First-principles data

With DFT (r2SCAN), we obtain for Ni2CoSb (P4/mmm) a sizes of spin moments (with spin-orbit coupling, Ni) of 0.41 μB, a sizes of spin moments (with spin-orbit coupling, Co) of 1.33 μB and a net spin moment (with spin-orbit coupling) of 1.94 μB per formula unit.